First-principles data

In on ZnSe(110) by r²SCAN -> interface energy -0.09 J/m²
YIn3 on β-Ga2O3(001) by r²SCAN -> interface energy -2.15 J/m²
Cd2SeTe (001) contacted by ScNi2Ga by r²SCAN -> interface energy -0.07 J/m²
Cr3Ge on GaAs(001) by r²SCAN -> interface energy 1.82 J/m²
α-Ga2O3 (0001) contacted by Zr2Ni by r²SCAN -> interface energy -4.66 J/m²
AlP (110) contacted by TiAl3 by r²SCAN -> interface energy 1.40 J/m²
Si (001) contacted by CoSi, with Ag segregation by r²SCAN -> interface energy 1.55 J/m²
AlN (10-10) contacted by Ti2Pd3 by r²SCAN -> interface energy 1.66 J/m²
Ru2Si on Si(111), with segregated Sn by r²SCAN -> interface energy 0.30 J/m²
NiAs on SiGe(110) by r²SCAN -> interface energy 0.71 J/m²
Au on BP(001) by r²SCAN -> interface energy 0.86 J/m²
6H-SiC (000-1) contacted by Pt2Si by r²SCAN -> interface energy 1.43 J/m²
InAlAs2 (001) contacted by Hf3Rh5 by r²SCAN -> interface energy 0.79 J/m²
GaN (10-10) contacted by Sc3Si5 by r²SCAN -> interface energy -0.72 J/m²
GaAs (001) contacted by Y5Ge3 by r²SCAN -> interface energy -0.69 J/m²
Si (001) contacted by Ni2Si, with Ag segregation by r²SCAN -> interface energy 1.17 J/m²
GaAs (110) contacted by TiC by r²SCAN -> interface energy 0.43 J/m²
YZn on 3C-SiC(001) by r²SCAN -> interface energy 1.43 J/m²
GaN (0001) contacted by RhTe2 by r²SCAN -> interface energy 1.27 J/m²
4H-SiC (0001) contacted by YH2 by r²SCAN -> interface energy 1.47 J/m²
4H-SiC (000-1) contacted by Cu2Sb by r²SCAN -> interface energy 1.65 J/m²
ZrB2 on BAs(001) by r²SCAN -> interface energy 1.32 J/m²
Lu3Si5 on diamond(111) by r²SCAN -> interface energy 2.62 J/m²
InAlAs2 (001) contacted by Be by r²SCAN -> interface energy 1.56 J/m²